* C54 TiGe2 (Fddd), -0.5% uniaxial strain along [001]: SCAN N(E) within ~0.2 eV of EF 0.335 states/eV per atom, E(ε) − E(0) 0.415 meV/atom, uniaxial stress (tension positive) -1.376 GPa
* ZrWS4 (P-6m2): vdW-DF-cx N(E) within ~0.2 eV of EF 0.281 states/eV per atom
* Ca-Cd-In compound CaCd2In (Fm-3m), on the lattice of CaAg2In: DFT-PBEsol N(E) within ~0.2 eV of EF 0.304 states/eV per atom
* Ag2ZnPbTe4 (silver zinc lead telluride) (I-42m): DFT-PBEsol N(E) within ~0.2 eV of EF 0.359 states/eV per atom, Hill shear modulus 11.63 GPa, Hill Young's modulus EH 32.12 GPa, elastic modulus C11 54.99 GPa, elastic modulus C12 39.29 GPa, elastic modulus C13 40.60 GPa
* YPt6B2 (yttrium platinum boride) (P6/mmm): MS2 N(E) within ~0.2 eV of EF 0.288 states/eV per atom
* CaMn2P2 (calcium manganese phosphide) (P-3m1): LDA+U N(E) within ~0.2 eV of EF 0.855 states/eV per atom, DOS spin polarization near EF -12.12 %, maximum atom-resolved spin moment 1.400 Bohr magnetons
* Mo-Rh-Ni compound MoRhNi (P6_3/mmc), on the lattice of TaRhNi: DFT-r2SCAN N(E) within ~0.2 eV of EF 1.002 states/eV per atom, DOS spin polarization near EF 54.41 %, maximum atom-resolved spin moment 0.606 Bohr magnetons
* Ti4GaSnN2 (P-6m2), on the lattice of Zr4GaSnN2: rev-vdW-DF2 N(E) within ~0.2 eV of EF 0.710 states/eV per atom
* Ti2NbGe3 (titanium niobium germanide) (P-6m2): vdW-DF3-opt1 N(E) within ~0.2 eV of EF 0.618 states/eV per atom
* Sc-Ti-In-Al compound ScTiInAl (I4/mmm): WC N(E) within ~0.2 eV of EF 0.726 states/eV per atom, DOS spin polarization near EF -5.22 %, maximum atom-resolved spin moment 0.868 Bohr magnetons
* ZrTiNiSi3 (zirconium titanium nickel silicide) (Amm2): DFT-HSE06 N(E) within ~0.2 eV of EF 0.502 states/eV per atom
* Ti-Au-In compound TiAuIn2 (P4/mmm), -3.6% uniaxial strain along [001]: DFT-PBEsol N(E) within ~0.2 eV of EF 0.524 states/eV per atom, Fermi-surface average of vF 4.309 10⁵ m/s, E(ε) − E(0) 7.650 meV/atom, uniaxial stress (tension positive) -3.372 GPa
* Hf4ZnAlO2 (P-6m2): DFT-HSE06 N(E) within ~0.2 eV of EF 0.574 states/eV per atom
* Ba-Ag-Al compound Ba2Ag2Al (Immm): rVV10 N(E) within ~0.2 eV of EF 0.715 states/eV per atom
* B2 NiMn (Pm-3m), +1.6% uniaxial strain along [110]: r2SCAN-L N(E) within ~0.2 eV of EF 0.636 states/eV per atom, Fermi-surface average of vF 3.589 10⁵ m/s, DOS spin polarization near EF -53.78 %, maximum atom-resolved spin moment 3.699 Bohr magnetons, E(ε) − E(0) -1.148 meV/atom, uniaxial stress (tension positive) 1.421 GPa
* Mg3Cu2Se5 (magnesium copper selenide) (R-3m): SOGGA N(E) within ~0.2 eV of EF 0.653 states/eV per atom
* PtB (platinum boride) (Cmcm): DFT-r2SCAN N(E) within ~0.2 eV of EF 0.336 states/eV per atom, Fermi-surface average of vF 5.905 10⁵ m/s
* Pt2Se3Te (P3m1), at 0.5 GPa: r2SCAN+D3(BJ) N(E) within ~0.2 eV of EF 0.262 states/eV per atom
* V3B2 (vanadium boride) (P4/mbm): DFT-HSE06 N(E) within ~0.2 eV of EF 0.239 states/eV per atom
* Sc3C2 (P-3m1), at 5 GPa: DFT-PBEsol N(E) within ~0.2 eV of EF 0.700 states/eV per atom
* Ta2NbTiN4 (tantalum niobium titanium nitride) (Pmm2): HSEsol N(E) within ~0.2 eV of EF 0.358 states/eV per atom
* RbTcF6 (rubidium technetium fluoride) (Fm-3m), +1% biaxial strain in the (110) plane: WC (remark: doubtful: the average over energy may be far from the value at the Fermi level itself, and can even change the other way) N(E) within ~0.2 eV of EF 2.087 states/eV per atom
* ZrNi2P2 (I4/mmm), -1% biaxial strain in the (100) plane: DFT (LDA) N(E) within ~0.2 eV of EF 0.358 states/eV per atom
* Mg-Cd compound Mg2Cd (C2/c): DFT (LDA) N(E) within ~0.2 eV of EF 0.322 states/eV per atom
* TiNbGe (titanium niobium germanide) (Pmmn), on the lattice of TiMoGe: optB88-vdW N(E) within ~0.2 eV of EF 0.740 states/eV per atom
* In3SbP3As (Amm2), on the lattice of In3GaP3As: GAM N(E) within ~0.2 eV of EF 0.296 states/eV per atom
* Nb-Hf compound Nb8Hf (I4/mmm): DFT-HSE06 N(E) within ~0.2 eV of EF 1.106 states/eV per atom
* Zr-Rh-Li compound ZrRh2Li (P4/mmm), +1.2% shear strain between [110] and [001]: DFT-HSE06 N(E) within ~0.2 eV of EF 0.354 states/eV per atom, Fermi-surface average of vF 6.471 10⁵ m/s, E(ε) − E(0) 0.417 meV/atom, shear stress component 0.771 GPa
* HgSnSe (mercury tin selenide) (Cmme), +1% biaxial strain in the (001) plane: HISS+SOC N(E) within ~0.2 eV of EF 0.088 states/eV per atom
* Ba-Cu-Au compound Ba2CuAu (P6_3/mmc), -1.5% uniaxial strain along [1-100]: DFT-PBEsol N(E) within ~0.2 eV of EF 0.660 states/eV per atom, E(ε) − E(0) 1.007 meV/atom, uniaxial stress (tension positive) -0.575 GPa
* ZrMoPt4 (Pmmm): HISS N(E) within ~0.2 eV of EF 0.396 states/eV per atom
* Ag-Al compound AgAl (P4_2/mmc): optPBE-vdW N(E) within ~0.2 eV of EF 0.322 states/eV per atom